Calculated properties

free-standing (1̄01) slab of monoclinic (P21/c) ZrO₂ with 8 cation layers, with 1 H2O taken up on each face per 35 Å² cell
functional: one-shot HSE06 on r²SCAN+rVV10 orbitals and geometries
remark: not checked against measurements; sensitive to the arrangement of H
ionization energy shift with respect to the bare film (referenced to the bulk band edge, average of both faces): 0.31 eV